With ωB97M-V//ωB97X-D3(BJ), we obtain for gaseous MoCl(NCMe)2 (name: bis(acetonitrile)chloromolybdenum) a Mo 4d weight in the hole orbital created by vertical ionization of 79 %, a Cl 3p weight in the hole orbital created by vertical ionization of 8 %, a N 2p weight in the hole orbital created by vertical ionization of 6 % and a r_rms of the orbital vacated on vertical ionisation of 1.4 Å.

With ωB97M-V//ωB97X-D3(BJ), we obtain for gaseous Mo(CO)4(py) (name: tetracarbonyl(pyridine)molybdenum) a Mo 4d weight in the hole orbital created by vertical ionization of 64 %, an O 2p weight in the hole orbital created by vertical ionization of 19 %, a C 2p weight in the hole orbital created by vertical ionization of 14 % and a r_rms of the orbital vacated on vertical ionisation of 1.8 Å.